First-principles data

Formula & Space group & Case & Theory & Result \\
\hline
La$_{2}$PdZnO$_{6}$ & R$\bar{3}$, #148 & - & PBEsol & lowest optical-branch frequency at the BZ center (negative for an imaginary mode) 38.49 1/cm \\
Nb$_{4}$Mo$_{3}$Pt & Pmmm, #47 & - & r²SCAN & density 10.63 g/cm³; average nearest-neighbor distance 2.749 Å; length of lattice vector a 3.260 Å; b 4.555 Å; c-axis lattice parameter 8.992 Å; avg. NN distance at the Pt site (8 neighbors) 2.810 Å \\
NaGaS$_{2}$ & P$\bar{3}$m1, #164 & using the NaAlS$_{2}$ cell parameters & LDA & calculated minimum direct band gap 1.885 eV \\
WFe$_{3}$Si$_{2}$ & P4/mmm, #123 & uniaxial strain ∥ [100]: -0.75% & LDA (VWN) & calculated band gap 0.00 eV \\
Zr$_{2}$RhAu & P4/mmm, #123 & - & HSE06 & density of states within about 0.2 eV of the Fermi energy 0.736 states/eV per atom; avg. Fermi velocity v$_{F}$ 5.578 10⁵ m/s \\
ordered AgBSe$_{0.5}$Te$_{1.5}$ & C2, #5 & - & MACE-MPA-0 (machine-learned potential) & lowest optical-branch frequency at the BZ center (negative for an imaginary mode) 28.39 1/cm \\
InAl2N3 & P3m1 & - & HSE06 & calculated band gap 2.22 eV \\
In4Sn & C2/m & +1.5% biaxial strain in the (001) plane, other dimensions held & PBEsol & density of states within about 0.2 eV of the Fermi energy 0.451 states/eV per atom; E(ε) − E(0) 3.807 meV/atom; avg. in-plane stress (+ = tension) 1.515 GPa \\
Ta$_{3}$MoGeP$_{3}$ & Amm2, #38 & - & PET-OMAD-S (machine-learned potential) & incompressibility 193 GPa \\
Zr$_{2}$BC & Amm2, #38 & - & N12 & density of states within about 0.2 eV of the Fermi energy 0.451 states/eV per atom; avg. Fermi velocity v$_{F}$ 3.914 10⁵ m/s \\
ScTiNO$_{2}$ & I2$_{1}$2$_{1}$2$_{1}$, #24 & - & r2SCAN+rVV10 & calculated minimum direct band gap 2.053 eV \\
SnPAsO$_{6}$ & P312, #149 & - & MACE-MPA-0 (machine-learned potential) & elastic constant C$_{44}$ 31.33 GPa; ν$_{H}$ 0.317; polycrystalline longitudinal sound velocity 6.264 km/s; polycrystalline shear wave velocity 3.244 km/s; Debye temperature from elastic constants 470.8 K \\